DFT results

When the band of the antisymmetric C-H stretch of CH2 bonded to two C (mixed with the antisymmetric C-H stretch of CH2 bonded to C and Si; antisymmetric C-H stretch of CH3 bonded to C; one mode per cell) at the reacting site after the step O-H* + O-Si(nPr)Cl2* → (O)2Si(nPr)Cl* + HCl (earlier: Si(nPr)Cl3 binds at O-H and loses Cl as HCl) on amorphous SiO2 with a surface OH density of 4.1 nm⁻² (in-plane cell area of 1.5 nm²) is calculated with r²SCAN+rVV10 (remark: not checked against measurements; one small patch, and a learned potential made the glass; the product may have lower forms), the IR band intensity per simulation cell (electric field along the surface normal) is 0.0 km/mol.
We ran r²SCAN-D4//ωB97X-D3(BJ) on gaseous Zr(NHMe)(NMe2)3 (name: tris(dimethylamido)(methylamido)zirconium) (remark: not checked against measurements; the ion is at best metastable) and found that its adiabatic electron affinity is -0.30 eV and its vertical detachment energy (VDE) of the anion is 0.44 eV.
When an unsupported nanowire of diameter 0.93 nm with its axis along [100], made of dimolybdenum nitride in I4_1/amd, no. 141 (wire stoichiometry Mo16N8, 24 atoms in the 1D unit cell, temperature 300 K, axial current flow) is calculated with PBEsol on rescaled r²SCAN geometries (remark: not checked against measurements), the conductance in the ballistic limit (Fermi energy shifted by -0.2 eV) is 6.65 G₀, the conductance in the ballistic limit (Fermi energy shifted by -0.1 eV) is 5.28 G₀, the conductance in the ballistic limit (Fermi energy shifted by +0.1 eV) is 6.15 G₀ and the conductance in the ballistic limit (Fermi energy shifted by +0.2 eV) is 3.93 G₀.
When a Ga vacancy with added 3 H near the interface of Al2O3 on GaN(0001) (0.8 Å into the GaN from interface 1, the Ga face, (0001), of GaN against Al2O3) is calculated with TASK (remark: one site in one model; shallow levels aren't counted), the stable charge from the valence band maximum to the conduction band minimum of GaN is 0.00 e.
We ran LDA on P42/nmc tetragonal HfO2 containing 3.12% calcium and 6.25% tantalum on the metal sites (zero pressure, one Hf29Ta2CaO64 SQS) (remark: the same calculation in r2SCAN+rVV10 missed its lab check; the tetragonal cell is distorted, and is tetragonal only on average) and found that its εr^S (static, mean) is 28.6, its smallest principal component of the clamped static dielectric tensor is 24.1, its intermediate principal component of the static permittivity tensor (clamped) is 30.5 and its largest principal static εr at constant strain is 31.1.
When an argon interstitial defect in InAlP2 in P-4m2, no. 115 is calculated with r²SCAN with HSE06 band edges (remark: the carriers may be the host's own; a lower state may be missing; a further charge may be stable), the upper limit of the stable charge-state range is 2 e and the lowest charge state that is stable is 0.00 e.
When a neutral Ge atom on C's site in clean diamond(001)-2×1 slab (A = 1.01 nm² per surface cell) is calculated with r²SCAN+rVV10 (remark: this method missed its lab check; includes a rearrangement of the surface), the segregation energy from the ninth to the top atomic layer, negative if favourable is -5.71 eV and the third-layer segregation energy under a dimer row, referenced to the ninth layer, negative if favourable is -1.29 eV.
When a substitutional nickel impurity at the osmium site in OsAl in Pm-3m, no. 221 is calculated with RPBE on r²SCAN geometries (remark: not checked against measurements), the defect formation energy of dissolved Ni, chemical potentials fixed by bulk Ni and bulk Os is -0.57 eV.